Simulation summary

According to PBEsol on r2SCAN+rVV10 geometries, a freestanding (001)-oriented film of TiO₂ in the α-PbO₂ structure (Pbcn, 6 cation layers thick) (indexed on a 4.5 × 5.5 × 4.9 Å cell, 2×1 cell, with 5 H2O taken up on each face per 50 Å² cell) (remark: not checked against measurements; these methods wrongly put other TiO2 phases below rutile) has a formation energy from bulk rutile (P42/mnm) and free H₂O molecules at 0 K of -172.4 meV per cation and a ΔE_bulk of the parent crystal vs. rutile (P42/mnm) of -23.0 meV per cation.